First-principles data

NiTa2Si2 in Immm by SevenNet-0 (machine-learned potential) -> K_0 211 GPa
berndtite (tin disulfide) in P-3m1, -0.8% isotropic strain within the (10-10) plane by r²SCANh -> theoretical energy gap 2.44 eV; vs experimental value: unstrained SnS2 (CdI2 type, P-3m1): band gap 2.22 eV (single crystal, 300 K, indirect, allowed transitions, optical absorption)
SnSi7 in P3m1, -1.6% [1-100] uniaxial strain by vdW-DF3-opt1 -> density of electronic states g(E) within roughly 0.2 eV on either side of the Fermi level 0.093 states/eV per atom
VTaMgO2F8 in Cm by BEEF-vdW -> mean atomic volume 15.9 Å³ per atom
CsRhSe2 in R-3m by revTPSS -> electron effective mass m* 0.30 m₀
Zn2Cd2MgS5 in Imm2 by TM (remark: doubtful: it includes the strain energy of another functional's geometry) -> formation energy per atom -0.83 eV atom⁻¹
Al5P4As in I-4 by PBEsol -> transverse acoustic velocity v_T in polycrystalline form 4.091 km s⁻¹, Debye temperature from elastic constants 491.8 K
SnHgCu2S2Te2 in Fmm2 by LAK (remark: doubtful: it includes the strain energy of another functional's geometry) -> formation energy per atom -0.24 eV atom⁻¹